Computed values

According to r²SCAN, O interstitial in low-density amorphous InGaZnO₄ (4.75 g/cm³) (at a site where it rests at charge 0 as a peroxide ion, with O bonded to Ga at 1.86 Å, and O bonded to Zn at 1.97 Å, In at 2.14 Å) (remark: a learned potential made the glass; not checked against measurements, and a related check on crystals missed; a single hole may be bound too weakly; one site in one model) has a defect correlation energy U_eff of -0.17 eV.

At the rev-vdW-DF2 level, the reaction Mo((CH3)3CN)(N(CH3)2)2* → Mo(N(CH3)2)2* + (CH3)3CN* on Si-terminated tetragonal MoSi2(112) (remark: this method missed its lab check; the barrier may be far too high, as the path may not begin at the reactant's lowest pose) shows a forward activation barrier from the adsorbed reactant of 0.95 eV.

At the PBE0-D3(BJ) level, gaseous Fe(thd)3 (thd: 2,2,6,6-tetramethyl-3,5-heptanedionato) (remark: a ground state's spin is unsure) shows a shortest Fe-O bond length (center to ligand) of 1.992 Å, a d_max(Fe-O), center to ligand of 2.036 Å, an IAO atomic charge at the Fe centre of 1.84 e and a central-atom Fe charge from Bader charge analysis of 1.99 e.

According to ωB97M-V/SMD//B3LYP-D4, the aqueous-phase reaction [SiH₂(OH)(BH₃)]⁻ + HF → [BH₄]⁻ + SiH₂F(OH) (undissociated molecules at 1 mol/L in pure water, no explicit solvent) (remark: ωB97M-V favors borates' fluorination far too much, to judge by measurements; the continuum hydrates HF too weakly; continuum solvation is poor at so high a charge) has a free-energy change ΔG from reactants to products at 25 °C of -135.4 kJ/mol and a change in electronic energy on reaction of -133.1 kJ/mol.

According to r2SCAN on r2SCAN+rVV10 geometries, the reaction Si-N + H2O → Si-OH + H-N of one molecule with one Si-N bond in H-containing amorphous SiOCN (11 at.% H, simulated as Si₄₀O₄₀N₁₈C₁₀H₁₄) (mean over 3 typical bonds) (remark: the same calculation in r2SCAN+rVV10 missed its lab check on reaction energies; the glass is a bond-switching model; at some sites the attacked bond doesn't fully break; at some sites it includes a lasting rearrangement of the glass) has an energy of the product minus that of the free molecule plus the empty glass of 0.93 eV.

At the optB88-vdW//r2SCAN+rVV10 level, the reaction [C8H17O3P]H* + MoCl5 → [C8H17O3P]MoCl4* + HCl at a full inhibitor layer of octylphosphonic acid (bound by OctPO3H2 + NH2* → PC8H18O3* + NH3; 4.3 per nm²), less one molecule per cell, on amorphous Si₃N₄ with 4.3×10¹⁴ cm⁻² NH₂ and 4.3×10¹⁴ cm⁻² NH (1.16 nm² cell) (remark: not checked against measurements; a chelated product may be lower; its edge-sharing tetrahedra may be unusually reactive; one patch of a glass that a learned potential made; the reference layer relaxed to a lower form; the separated products may be too high; the slab has a lower form) shows a ΔE_rxn (separated reactants → separated products) of 0.54 eV.

According to ωB97X-D3(BJ), gaseous GeCl3(acac) (name: (acetylacetonato)trichlorogermane) has a zero-point energy of 3.230 eV.

At the r²SCAN level, B-for-Si substitution at the fluorite CoSi₂ Σ3 (112)[1-10] STGB (one solute atom per 1.04 nm²) (remark: not checked against measurements; may not be fully relaxed; the fracture surfaces are metastable) shows a solute-induced change in the work of separation per solute atom in the Rice-Wang model, lowest-energy site on either fracture surface (negative = embrittling) of -0.44 eV, a Δ(2γ_int), solute at its most stable site on either fracture surface of -0.07 J/m² and a surface segregation energy from a substitutional site in bulk CoSi₂, solute at its most stable site on either fracture surface (negative if bound) of -1.38 eV.

According to HSE06 ΔSCF on r2SCAN geometries, interstitial F next to interstitial O in zinc-blende SiGe (F-43m) (an ordered alloy, charge -1, atom: F with 1 Si at 1.78 Å, part of the defect) (remark: such values missed their lab check, which had only other elements; one k-point can split like atoms by about 0.3 eV) has a F 1s core-level binding energy shift relative to interstitial F in charge state -1 of 0.41 eV.

According to HSE06-D3(BJ)//r2SCAN+rVV10 with a CCSD(T) cluster correction, the etch step (*Si)3Si• + NF3(g) → (*Si)3SiF + NF2(g) (the dangling bond taking F from NF3) on Si(111), with one H on each top Si atom (1.15 nm² cell) (remark: this method missed its lab check on barriers; semilocal DFT tends to lower or remove radicals' barriers) has a forward barrier from the adsorbed state of 0.36 eV, a ΔE‡ measured from the separated reactants of 0.24 eV, an energy barrier for the back reaction from the adsorbed product complex of 3.68 eV and an effective activation energy Ea,eff (largest rise from any state to any subsequent state, desorption included) of 0.36 eV.

According to r²SCAN, a substrate-free layer, 1.05 nm thick, parallel to the (110) plane of AlRh (Pm-3m) (5 atomic layers, with 8 H atoms/nm² adsorbed in an ordered layer on the top face, 300 K, current along [1-10]) (remark: not checked against measurements) has a ballistic conductance per unit width of 5.29 G₀/nm, a specific ballistic conductance Gb/A of 0.389 ×10¹⁵ S/m², a ratio of ballistic conductance per cross-sectional area to that of the bulk of 0.946, a σ/σ_bulk (same constant τ) of 0.747 and a G_bal/G_bal,clean along the same crystal direction of 1.00.

At the r2SCAN+rVV10 on rescaled r2SCAN geometries level, an interstitial hydrogen atom (Hᵢ) in AlIr (Pm-3m) (most stable site, H next to 2 Ir and 4 Al, H taken from H2 gas) (remark: not checked against measurements; the real crystal is probably full of vacancies, unlike this ideal one) shows a heat of solution without zero-point correction of 1.69 eV and a solution energy including r2SCAN zero-point energy of 1.75 eV.

At the HSE level, a C dangling bond back-bonded to three Si atoms near the interface of SiO₂ on the polar faces of 4H-SiC (model 4) (0.8 Å into the 4H-SiC from interface 2, the C face, (000-1), of 4H-SiC against SiO2, total charge 0, reaction: C• + H2 → C-H + H) (remark: one path at one site in one model; this method missed its lab check) shows an Ea,fwd of 0.39 eV, a reverse barrier of 0.36 eV and a reaction energy of 0.03 eV.

At the RPBE on rescaled r2SCAN geometries level, interstitial I in Ir (Fm-3m) (most stable site, I next to 6 Ir, I taken from HI with release of H2) (remark: not checked against measurements; the small cell strains the interstitial, raising its energy) shows a heat of solution without zero-point correction of 12.24 eV and a solution energy including r2SCAN zero-point energy of 12.28 eV.

According to r2SCAN + transition-state theory with r2SCAN vibrations, TiSi (Pnma) (0.2 at.% excess Ti) (remark: this method missed its lab check on diffusion in compounds; leaves out a mechanism that could be faster; uses lower magnetic states in which it wasn't relaxed; a lower path may exist) has a local Arrhenius slope at 300 °C, as an activation energy, of the net-transport (not tracer) diffusivity of Ti in the b direction of 1.54 eV, a log₁₀(Db / cm² s⁻¹) for net Ti transport at 100 °C (non-tracer) of -26.3, a log₁₀(Db / cm² s⁻¹) for net Ti transport at 300 °C (non-tracer) of -19.0, a log₁₀(Db / cm² s⁻¹) for net Ti transport at 400 °C (non-tracer) of -17.0, a pre-exponential factor of the net-transport (non-tracer) diffusion coefficient of Ti along the b axis of 4e-06 cm²/s and an activation volume ΔV* of the net-transport diffusion coefficient of Ti along b (not the tracer coefficient) of 0.29 atomic volumes.

According to GGA-PBEsol, the (2 1 0) face of Cu (Fm-3m) (unreconstructed, vicinal to (110)) (remark: not checked against measurements) has a surface energy of 2.0 J/m². In the lab, Cu (Fm-3m) shows a mean surface energy of 1.65 J/m².

According to r2SCAN+rVV10, (dimethylamino)trimethylsilane adsorbed on F-terminated amorphous SiO₂ (4.1 F nm⁻²) (1.45 nm² cell) (remark: not checked against measurements; one patch of a glass that a learned potential made; the slab has a lower form) has an E_ads of the molecule (negative = bound) of -0.66 eV.

At the HSE level, oxygen interstitial defect in amorphous In-Ga-Zn oxide of metal composition In:Ga:Zn = 1:3:6 (at a site where it rests at charge 0 as a peroxide ion, with O bonded to Ga at 1.92 Å, Zn at 2.23 Å, and O bonded to Ga at 1.92 Å, Ga at 1.94 Å) (remark: a learned potential made the glass; not checked against measurements, and a related check on crystals missed; a single hole may be bound too weakly; one site in one model; a lower form of another sort isn't counted) shows a defect correlation energy U_eff of -1.09 eV.

According to r2SCAN ΔSCF on r2SCAN+rVV10 geometries, a surface Mg atom (bonded to 5 O, and to N of the adsorbate; 0.2 Å above the adsorbate-free surface's top heavy atom; one of 3 alike) beside intact adsorbed ZrCp(NMe2)3 on clean MgO(100) (coverage 0.71 per nm²) (remark: its lab check passed, but had no case like this; its calibration, in a metal, may not carry over; a bond of the surface opens) has a Mg 2p3/2 core ionization energy (relative to the vacuum level of the surface with no adsorbate, calibrated using one experimental peak) of 53.61 eV.

At the spin-polarized r2SCAN+rVV10 on geometries relaxed without spin level, a shorted capacitor of tetragonal (P4mm) KNbO3 (001) between VO2-ended SrVO3(001) electrodes (17 cation planes thick, ending in KO, cubic perovskite SrVO3 strained to fit the film, abrupt single-domain model) (remark: the same calculation in HSE06 missed its lab check; sensitive to the k-mesh; sensitive to spin; carriers spilled into the film in r2SCAN+rVV10, so barriers and fields reflect a pinned band edge, not the interface) shows a Schottky barrier for electrons ΦBn (P away from the contact) of 0.21 eV, a Schottky barrier for electrons ΦBn (P toward the contact) of -0.10 eV, a φBp at the interface where P points from the electrode into the film of 1.77 eV and a hole barrier height for polarization directed toward the interface of 2.08 eV.

At the TASK level, an O vacancy with added S near the interface of amorphous Al2O3 on amorphous In3GaZn2O8 (0.4 Å into the amorphous In3GaZn2O8 from interface 1) (remark: one site in one model; a metastable level in HSE06; the glass itself may hold the carrier; the same calculation in HSE06 missed its lab check) shows a +1/0 CTL referenced to the VBM of amorphous In₃GaZn₂O₈ of 0.41 eV.

At the LDA level, Mg-Si co-doped wurtzite GaN with 8.33% Mg and 8.33% Si on the cation sites ((0001) film at 0% biaxial strain, one quasi-random Ga40Mg4Si4N48 cell) (remark: not checked against measurements) shows a clamped static relative permittivity perpendicular to the c axis of 9.78 and a κ33 (static, fixed strain) of 10.81.

According to r2SCAN+rVV10//rev-vdW-DF2, SiBrI(ads) on Mo₃Si(110) with Si termination (remark: the same calculation in rev-vdW-DF2 missed its lab check; some starts fell apart, so it may be short-lived) has a formation energy (gas-phase reference states: HBr, SiH₄, HI, H₂) of -2.85 eV.

According to HSE06 on r2SCAN geometries, a Ga atom (bonded to 4 O; to 5 O without the defect; 3.04 Å from the defect) at interstitial H (charge -1; as H on metal; nearest metals Ga at 1.7 Å, In at 1.9 Å, In at 3.0 Å, Ga at 3.0 Å and In at 3.2 Å) in amorphous In-Ga-Zn oxide (In:Ga:Zn = 2:1:2) (remark: such values missed their lab check; a learned potential made the glass; usually not the lowest form at this charge) has a ⁷¹Ga C_Q of 32.8 MHz.